First-principles data

crystal, space group, case, functional, me* [m_0]
Mg2ZrPbO6, R3, +3% biaxial strain in the (0001) plane, DFT (r2SCAN), 0.55